hemimorphite (Zn₄Si₂O₇(OH)₂·H₂O) by G0W0 with spin-orbit coupling => theoretical E_gap 6.5 eV
BaHf₇RuO₁₆ (P1, No. 1) by DFT-r2SCAN => theoretical smallest direct band-gap energy E_g,dir 1.05 eV
Sc₄SeS₂ (R3̄m, No. 166), (101̄7) surface by DFT-r2SCAN => WF 3.1 eV
K₅AgO₂Se (P4/mmm, No. 123) by r2SCAN+rVV10 => theoretical density 2.75 g/cm³, energy relative to competing phases -10 meV atom⁻¹, cohesive energy 2.97 eV atom⁻¹
YMo₆Se₈ (R3̄, No. 148), (112̄0) surface by RPBE => H adsorption energy (RPBE) 0.41 eV, ΔE_OH* (RPBE) -0.69 eV, ΔE(*H) − ΔE(*OH) (GGA-RPBE) 1.10 eV
MgGaO(BO3) (Pnma), neutral O vacancy by DFT-HSE06 => change in net spin moment caused by a single vacancy 0.00 Bohr magnetons
Sc2BiSe (R-3m), (10-14) surface by DFT-r2SCAN => WF 3.5 eV
BiPtTe (P213), (100) surface by BEEF-vdW, on RPBE's structures => H adsorption energy (BEEF-vdW) -0.11 eV, S adsorption energy (BEEF-vdW) -0.03 eV, hydrogen adsorption energy minus sulfur adsorption energy with the BEEF-vdW functional -0.08 eV
VP₂O₇ (Fdd2, No. 43), neutral missing vanadium atom (Va_V), V-rich by r2SCAN+U => defect formation enthalpy ΔH_f 11.5 eV
LiTa₃O₈ (C2/c, No. 15) by DFT-r2SCAN => theoretical density 8.18 g/cm³, energy relative to competing phases -10 meV atom⁻¹, cohesive energy 7.05 eV atom⁻¹
Ba₃Er₂O₅Br₂ (I4/mmm, No. 139), (001) surface by HSE06, with the vacuum from r2SCAN (remark: 4f levels left out) => electron affinity χ calculated with HSE06 1.71 eV, HSE06 E_vac − E_VBM at the most stable surface 6.92 eV
TiSCl (Pmmn, No. 59), (013) surface by r2SCAN+rVV10 => WF 5.3 eV
ScGa7N8 (Cm), interstitial Sb by r2SCAN, against HSE06's band edges => acceptor level position above E_v 2.78 eV
Ti2VRh5 (Pbam) by DFT-r2SCAN => formation energy from the elements -0.7 eV atom⁻¹
Ca₃Pt₂P₃ (Cmcm, No. 63), (010) surface by DFT-r2SCAN => surface energy per unit area 0.7 J m-2
WCr (Cmmm, No. 65), (010) surface by BEEF-vdW, on RPBE's structures => O adsorption energy (BEEF-vdW) -2.10 eV, N adsorption energy (BEEF-vdW) -2.11 eV, nitrogen adsorption energy minus oxygen adsorption energy with the BEEF-vdW functional -0.01 eV
LaMgPd (P6̄2m, No. 189) by DFT-PBEsol => shear modulus G 24 GPa, Young's modulus (Y) 64 GPa
CuGaSiSe4 (I-4) by DFT-HSE06 => volume per atom 24 A^3/atom
Bi2Sn3Se6 (R-3m) by DFT-HSE06 => magnetic moment 0.0 μB/atom
Gd2S3-type yttrium(III) oxide by DFT-r2SCAN => shear modulus G 74 GPa, Young's modulus (Y) 193 GPa; vs lab value: Y2O3 (Ia-3): shear modulus 67 GPa, Young's modulus 173 GPa (polycrystal, 293 K)
SrAl₂Ge₂ (P3̄m1, No. 164) by r2SCAN+rVV10 => magnetic moment 0.0 μB/atom
PrIr₂Sb₂ (P4/nmm, No. 129), neutral missing Pr atom (v_Pr), Pr-rich by DFT-r2SCAN => defect formation enthalpy ΔH_f 4.1 eV
Fe2Ga3 (P-3m1), double counting: fixed, kelvin: 600 by r2SCAN+DMFT at 600 K with a fixed double counting, paramagnetic => DMFT gap in the paramagnetic phase 0.0 eV
ScMo (P4/nmm, No. 129) by DFT-r2SCAN => magnetic moment 0.0 μB/atom